DFT results

GaAl2As2Sb in #119, under 1.5 GPa pressure by RS-DDH => calculated band gap 1.60 eV
SrRh2GeP in #107 by optB88-vdW (remark: doubtful: it relaxed to a cell whose proportions differ from the given one's by over 8%) => enthalpy of formation -0.88 eV/atom
TiAl3 in #47, constrained to the NiAl3 lattice by SG4 => average DOS within approximately ±0.2 eV of the Fermi level 0.518 states/eV per atom, average Fermi velocity 3.377 10⁵ m/s, directionally averaged bare plasma frequency 4.009 eV, direction-averaged ρλ 14.85 10⁻¹⁶ Ω m²
HfZr3Au4Al4 in #44 by DFT-PBEsol (remark: doubtful: it relaxed to a cell whose proportions differ from the given one's by over 8%) => average DOS within approximately ±0.4 eV of the Fermi level 0.566 states/eV per atom, Hill shear modulus 44.05 GPa, VRH Young's modulus 117.1 GPa, maximum phonon frequency at Γ (simulation cell) 349.1 cm^-1, E_mix (ref. ZrAuAl and HfAuAl, both P-6m2) -1.157 meV per atom, Poisson's ratio (Hill) 0.329
TaVGe2Si2 in #38 by DFT-PBEsol => longitudinal wave speed cL in a polycrystal 6.401 km/s, transverse wave speed cT in a polycrystalline solid 3.942 km/s, elastic Debye temperature θD 532.8 K
KLiHgSe2 in #119 by evGW0@r2SCAN => calculated direct band gap 1.723 eV
Sn2SeS3 in #166, (0001) biaxial strain, ε = +2.4% by DFT-PBEsol (remark: doubtful) => average ε∞ 7.972, orientationally averaged refractive index in the long-wavelength limit 2.823
Cs2KRbAgAuP2 in #1 by AM05 => hole conductivity effective mass (directional harmonic mean) 1.482 m₀, E_mix (ref. Cs2KRbAu2P2 and Cs2KRbAg2P2, both Pm) -1.175 meV per atom